First-principles data

| Formula | System | Theory | Remark | Result |
|---|---|---|---|---|
| P interface diffusion at the Rh(111) ∥ TaN(0001) CSL interface (WC-type TaN, N termination) | matched at 16:13 surface cells, rotated by 13.9°, TaN strained by 1.5% and 1.5% | RPBE | the same calculation in r2SCAN missed its lab check; an idealized interface | Ea along [-101], with any defect formation energy included 1.04 eV; Ea along [1-21], with any defect formation energy included 1.04 eV; activation energy in the easiest direction minus the bulk value -0.85 eV; effective boundary activation energy with segregation, Qgb + E_seg, minus the bulk activation energy (lowest-Q direction) -1.99 eV |
| Co diffusion along the (10-13)[1-210] symmetric tilt grain boundary in hcp Ru | - | r2SCAN | this method missed its lab check | Ea along [1-210], with any defect formation energy included 3.08 eV; Ea along [30-3-2], with any defect formation energy included 4.66 eV; activation energy in the easiest direction minus the bulk value -1.72 eV; effective boundary activation energy with segregation, Qgb + E_seg, minus the bulk activation energy (lowest-Q direction) -2.08 eV |
| silicon grain boundary diffusion in fcc rhodium at the Σ9 (221)[1-10] symmetric tilt GB | - | PBEsol | the same calculation in r2SCAN missed its lab check | Ea along [1-10], with any defect formation energy included 1.02 eV; Ea along [11-4], with any defect formation energy included 2.92 eV; activation energy in the easiest direction minus the bulk value -2.22 eV; effective boundary activation energy with segregation, Qgb + E_seg, minus the bulk activation energy (lowest-Q direction) -2.78 eV |
| intragranular diffusion of C in bulk Ir | - | r2SCAN | this method missed its lab check | sum of migration energy and any defect formation energy 1.55 eV |
| sulfur diffusing along a symmetric Σ3 (112)[1-10] tilt grain boundary in BCC molybdenum | - | RPBE | the same calculation in r2SCAN missed its lab check | Ea along [1-10], with any defect formation energy included 2.15 eV; Ea along [11-1], with any defect formation energy included 2.23 eV; activation energy in the easiest direction minus the bulk value -0.59 eV; effective boundary activation energy with segregation, Qgb + E_seg, minus the bulk activation energy (lowest-Q direction) -1.14 eV |
| Th diffusion along the coincidence interface of Ir(111) with two sheets of graphene | matched at 13:16 surface cells, rotated by 13.9°, graphene strained by -0.5% and -0.5% | r2SCAN+rVV10 | the same calculation in r2SCAN missed its lab check; an idealized interface | Ea along [-101], with any defect formation energy included 3.51 eV; Ea along [1-21], with any defect formation energy included 3.51 eV; activation energy in the easiest direction minus the bulk value 0.26 eV; effective boundary activation energy with segregation, Qgb + E_seg, minus the bulk activation energy (lowest-Q direction) -4.76 eV |
| Si diffusion along the Σ7 (321)[-111] symmetric tilt grain boundary in fcc Al | - | r2SCAN | this method missed its lab check | Ea along [-111], with any defect formation energy included 0.97 eV; Ea along [1-45], with any defect formation energy included 0.99 eV; activation energy in the easiest direction minus the bulk value -0.38 eV; effective boundary activation energy with segregation, Qgb + E_seg, minus the bulk activation energy (lowest-Q direction) -0.75 eV |